Calculated properties

We ran a mean-field microkinetic model on r²SCAN+rVV10//rev-vdW-DF2 (worse than guessing on published processes) on thermal ALD of Ru on Ru(0001) from Ru(PhEt)(chd), then (CH3)2NNH2 (doses: 10 Pa for 2 s then 100 Pa for 10 s, with 5 s purges, PhEt: ethylbenzene, chd: 1,3-cyclohexadiene) (remark: this model missed its lab check; the model has no sink for the precursor's carbon, so any that stays limits growth; no growth of Ru, with solid C favoured; that may be false, as this functional puts deposition too far uphill) and found that its net Ru loading per cycle at T = 200 °C is 0.00 atoms/nm², its net Ru loading per cycle at T = 300 °C is 0.00 atoms/nm² and its net Ru loading per cycle at T = 400 °C is 0.00 atoms/nm². We ran DFT-PBEsol on the anatase polymorph of TiO2 with 2 Al and 1 Mo incorporated substitutionally at Ti sites for every 8 formula units (lowest in energy of the configurations sampled, Cm structure relaxed to zero stress, undistorted anatase axes a ≤ b) (remark: the same calculation in PBEsol on the r2SCAN+rVV10 structure missed its lab check) and found that its high-frequency dielectric constant along a is 5.95, its b-axis optical permittivity is 5.94 and its clamped-ion dielectric constant in the c direction is 5.72. When the reaction CH3* + H* → CH4(g) (recombinative desorption) at two neighbouring top atoms (Ga-CH3 and Ga-H) on Si-substituted GaN(0001) (one Si at the closest equivalent top-layer position with no bond to the reaction site, surface otherwise H-covered) (fractional H surface coverage 0.75, slab supercell with 1.05 nm² surface area per side) is calculated with rev-vdW-DF2//r²SCAN+rVV10 (remark: r2SCAN+rVV10 missed its lab check on barriers), the energy barrier is 2.49 eV and the energy barrier of the reverse surface reaction, from adsorbed products is 0.59 eV. We ran ωB97M-V//ωB97X-D3(BJ) on gaseous As(SiH3)2 (name: bis(silyl)arsenic) (remark: not checked against measurements) and found that its vertical ionization energy is 8.75 eV, its adiabatic ionization potential with rearrangement of the cation is 7.90 eV, its EA_v is 1.92 eV, its AEA is 2.15 eV and its vertical detachment energy (VDE) of the anion is 2.35 eV. When C on O's site next to a vacancy of O in beta-Ga2O3 [C2/m] (charge 0, on the Ga site with 4 O at 1.84 to 1.87 Å, the O site with 3 Ga at 1.84 to 1.94 Å and the O site with 4 Ga at 1.87 to 2.07 Å, atom: C with 4 Ga at 1.92 to 1.96 Å, part of the defect) is calculated with DFT-r2SCAN, the net Bader charge on C in the ground state is -1.48 e. We ran PBEsol + Landauer transport on Cl at the Σ9 symmetric tilt GB in bcc Mo with boundary plane (221) and tilt axis [1-10] (substitutional (Mo replaced), solute loading 1.12 atoms per nm²) (remark: the same calculation in r2SCAN missed its lab check on pure metals' clean boundaries; may not be converged) and found that its segregation-induced change in GB specific resistance is 0.073 fΩ m², its ASR (area-specific resistance) is 0.919 fΩ m², its average electron reflection coefficient is 53.2 % and its conductance per area from the Landauer formula is 0.5791 ×10¹⁵ S/m². When W at the Σ5 (210)[001] symmetric tilt grain boundary in fcc Rh (substituting for Rh, 1.24 solute atoms per nm²) is calculated with LAK + Landauer transport (remark: the same calculation in r2SCAN missed its lab check on pure metals' clean boundaries; may not be converged), the segregation-induced change in GB specific resistance is 0.054 fΩ m², the ASR (area-specific resistance) is 0.355 fΩ m², the average electron reflection coefficient is 45.8 % and the conductance per area from the Landauer formula is 1.287 ×10¹⁵ S/m². When Al2Ba [Fd-3m] (at the r2SCAN equilibrium geometry) is calculated with LAK, the average Fermi velocity is 7.39 ×10⁵ m/s. When a complex of an oxygen interstitial and an oxygen interstitial (O(i)–O(i)) in GaInO4Zn [P2/m] (ordered cation sublattice, most stable configuration taken separately for each charge state) is calculated with DFT-r2SCAN (remark: the pair may not be bound; not checked against measurements), the transition level (2-/0) above E_v is 1.43 eV, the pressure dependence of the (0/-2) level above E_V, d(E_T − E_V)/dP is -13 meV/GPa and the pressure dependence of the (0/-2) level depth below E_C, d(E_C − E_T)/dP is 33 meV/GPa. We ran ωB97X-D3(BJ) on gaseous AgCl(CNMe)⁻ (doublet, anion of: chloro(methyl isocyanide)silver) and found that its Hirshfeld charge on Ag is 0.12 e, its Hirshfeld charge on Cl is -0.57 e, its Hirshfeld charge on the methyl isocyanide ligand is -0.55 e, its Hirshfeld spin density on Ag is 0.16, its Hirshfeld spin density on Cl is 0.02 and its Hirshfeld spin population on the methyl isocyanide ligand is 0.82. We ran ωB97M-V//ωB97X-D3(BJ) on the gas-phase dissociative electron attachment e⁻ + TeO2(OH)2 → TeO2(OH)⁻ + OH (remark: not checked against measurements) and found that its thermochemical threshold E_th(0 K) is -1.30 eV. We ran rev-vdW-DF2 on Bi_N in free-standing monolayer h-BN and found that its preferred charge state when the Fermi level lies at the middle of the band gap is 0.00 e. We ran ωB97M-V/SMD//B3LYP-D4 on the first intermediate in the aqueous cleavage of the Hf-O bond of Hf(OH)2F-OHf(OH)3 (a cluster model of HfO2) by H2O2 (keeping its O-O bond) (3 further explicit waters, etchant at 1 mol/L, a path on which the metal first binds the new group; at this point: with the bond whole and a new group other than water on the metal) and found that its bond order (Wiberg) of the Hf–O linkage to the departing fragment is 0.51, its IAO atomic charge at the Hf centre is 1.80 e and its q_IAO(leaving O) is -0.82 e. We ran PBEsol + harmonic transition-state theory on rescaled r²SCAN geometries and vibrations on F(i) migration in AlN2Ti [I4_1/amd] (parallel to [001], the direction of highest diffusivity, at equilibrium F replaces one N and pushes it off its site) (remark: not checked against measurements; most of the impurity would be trapped at vacancies, so a measured diffusivity would be lower; reaching this path from the most stable site may cost more) and found that its log₁₀ D (D in m²/s) at 100 °C is -23.1, its log₁₀ D (D in m²/s) at 400 °C is -16.2, its log₁₀ D (D in m²/s) at 800 °C is -12.9, its diffusion activation energy Q (from the slope of the Arrhenius plot at 400 °C) is 1.15 eV and its log10 of the diffusion pre-exponential factor D_0 (m²/s) at 400 °C is -7.5. When an interstitial hydrogen atom (H(i)) in quartz (O2Si) [P3_221] (overall spin moment 1 μB when the defect charge is 0, 0 μB when it is -1) is calculated with HISS (remark: one charge is never the lowest (negative U); such values missed their lab check), the vertical luminescence energy for conduction-band electron capture, initial defect charge 0 is 0.68 eV, the vertical photoionisation energy for electron release from charge state -1 is 6.35 eV, the photon energy of vertical emission on hole capture at charge -1, if radiative is 2.62 eV and the E_opt (vertical), hole photoionization to the valence band from charge 0 is 8.30 eV. When a 180° domain wall of (010) orientation in Zr0.986Si0.014O2 in its polar orthorhombic Pca2_1 structure (tetragonal pattern carried through the wall, polar layers unshifted, one random solid-solution snapshot, N = 216 sites) is calculated with r²SCAN+rVV10, the monodomain lattice parameter a is 5.268 angstrom, the lattice constant b (of a single domain) is 5.051 Å and the c-axis lattice parameter (single domain) is 5.082 angstrom.